Computed values

Zr5Pb3Se (No. 193), (0001) surface, terminated by a half layer of Zr2Se over Zr3Pb3
functional: r2SCAN
Zr surface-atom displacement along the outward normal, referenced to the slab center: -0.34 Å
Se surface-atom displacement along the outward normal, referenced to the slab center: 0.12 Å

Ca3Ga3TaSi2O14 (No. 150), neutral gallium vacancy (V_Ga), Ga-rich
functional: r2SCAN
E_form: 9.7 eV

Na2GeTeO6 (No. 163), (11-24) surface, terminated by NaO over GeTeO4, from the bulk band edges
functional: r2SCAN
ionisation energy: 6.5 eV

ZrSnSe4 (No. 10)
functional: r2SCAN+rVV10
monolayer thickness t (top to bottom atomic plane): 3.16 Å
relaxation strain of the exfoliated layer: -0.3 %
repeat distance per layer in the bulk: 6.17 Å
closest atomic contact between neighboring layers: 3.71 Å

rocksalt SrSe (No. 225), yttrium atom occupying a strontium lattice site (Y_Sr)
functional: HSE06
remark: further charges may be stable
transition level ε(0/+) measured from the VBM: 3.02 eV
transition level ε(0/+) measured down from the CBM: 0.05 eV

SmAu3Al7 (No. 167), (0001) surface, terminated by a half layer of Sm over 3 Al
functional: r2SCAN
Sm surface-atom displacement along the outward normal, referenced to the slab center: -0.14 Å

Ba3InP3 (No. 62), (001) surface, terminated by a half layer of Ba over Ba, P, P, P, Ba, In, In, Ba, P, P, P, Ba, 2 Ba and Ba, from the bulk band edges
functional: r2SCAN+rVV10
ionisation energy: 2.4 eV

hexagonal Laves phase MgIr2, (0001) surface, terminated by a half layer of Ir over Mg
functional: r2SCAN
vacuum work function: 3.5 eV

TbAg2In (No. 225), (111) surface, terminated by Tb over Ag
functional: r2SCAN
vacuum work function: 2.7 eV

C12H10N2O4SZn (No. 15), (011) surface, terminated by H (out of CH3) over N (out of HNO), CH (out of C2H), C (out of C2H), H, HO (out of HNO), CH2 (out of CH3) and H
functional: r2SCAN+rVV10
calculated band gap at the surface: 0.65 eV

3R β-CuSCN, nitrogen interstitial (N_i)
functional: r2SCAN with HSE06 band edges
unpaired electron count at charge +1: 0.00
unpaired electron count at charge 0: 1
unpaired electron count at charge -1: 0.00
unpaired electron count at charge -2: 1
unpaired electron count at charge -3: 0.00

Cs2Ba3Cu2Sb2S10 (No. 12), self-trapped hole
functional: r2SCAN+rVV10
polaron stabilization energy: 0.16 eV
level position above the VBM: 0.44 eV
strain energy of the distorted lattice: 0.28 eV